r²SCAN run on hydrogen-terminated silicon (100)-(2×1) with singly capped dimer atoms, modified by adding 0.8 × 10¹⁴ cm⁻² of HCl, recoil ejection of H from the surface, kick along the outward normal to the H atom, which has 1 H-Si bond to the surface and lies 0.49 Å below the highest atom, 1.18 nm² cell at 0 K (remark: Bader's method divides the host's own bonds unreliably) finished: mean Bader charge of the Si bonded to it (before the kick) = 0.60 e